At the HISS level, a Si dangling bond (backed by three Si, a centre of the Pb family) with N in place of the Si near the interface of SiO2 on pseudomorphic Si0.75Ge0.25(110) with the in-plane lattice constant of Si (0.8 Å from interface 2 on the Si0.75Ge0.25 side) (remark: one site in one model; shallow levels aren't counted) shows a stable charge across the gap of Si0.75Ge0.25 of 0.00 e.